Computed values

Compound, Case, Method, Remark, "ε(+1/0) − E_VBM, 4H-SiC [eV]"
Si in place of C close to the boundary between the SiO₂ film and the 4H-SiC(11-20) substrate, "0.3 Å into the 4H-SiC from interface 2, at a site bonded to 1 O + 3 Si", r²SCAN, one site in one model; the same calculation in HSE06 missed its lab check, 0.95